GGA-PBEsol predicts that PtNi5 [P-6m2] (+1.5% biaxial strain in the (0001) plane, other dimensions held) has a wavenumber of the lowest-lying optical phonon at the Brillouin zone centre (negative if imaginary) of 53.34 cm⁻¹. r2SCAN meta-GGA gives K3ScCl6 [R-3] (+2.4% uniaxial strain along [0001], other dimensions held) a wavenumber of the lowest-lying optical phonon at the Brillouin zone centre (negative if imaginary) of 56.10 cm⁻¹. GFN1-xTB (tight binding) predicts that Al4GaAs5 [Imm2, No. 44] has a wavenumber of the lowest-lying optical phonon at the Brillouin zone centre (negative if imaginary) of 53.44 cm⁻¹. HSE06 hybrid DFT gives SrMgS2O8 [R-3, No. 148] (+1.5% (0001) biaxial strain) a wavenumber of the lowest-lying optical phonon at the Brillouin zone centre (negative if imaginary) of 73.97 cm⁻¹. PET-MAD-S 1.6 (machine-learned potential) gives RuPt5 [C2/m, No. 12] a wavenumber of the lowest-lying optical phonon at the Brillouin zone centre (negative if imaginary) of 75.31 cm⁻¹. GGA-PBEsol gives RbNaTa2O6 [Fm-3m, No. 225] a wavenumber of the lowest-lying optical phonon at the Brillouin zone centre (negative if imaginary) of -28.95 cm⁻¹, an average high-frequency dielectric constant of 5.545, a direction-averaged n(0) of 2.355 and a birefringence n_∥ − n_⊥ relative to the optic axis of 0.000. GGA-PBEsol predicts that Cs4Na2AsP [P-6m2, No. 187] has a wavenumber of the lowest-lying optical phonon at the Brillouin zone centre (negative if imaginary) of 30.15 cm⁻¹. r2SCAN+rVV10 predicts that ZrWS2Te2 [P3m1, No. 156] (at a pressure of 2 GPa) has a wavenumber of the lowest-lying optical phonon at the Brillouin zone centre (negative if imaginary) of 27.21 cm⁻¹.